crystal  space group  method  density of states within about 0.4 eV of the Fermi level [states/eV per atom]
hexagonal WAl₅ intermetallic  P6₃22, No. 182  WC  0.187
AlB2-type tantalum diboride  -  rSCAN  0.315